Computed values

Calculations on the (110) surface of Ca2ZnN2 in I4/mmm with r²SCAN (remark: on (110), with the saddle 0.17 eV below the gas) yield a barrier to splitting gaseous NH3 in r2SCAN of 0.00 eV. Calculations on the hexagonal Ba3Ca2As3(0001) surface in P63/mcm with r²SCAN (remark: on (0001), with the saddle 0.10 eV below the gas) yield a barrier to splitting gaseous NH3 in r2SCAN of 0.00 eV.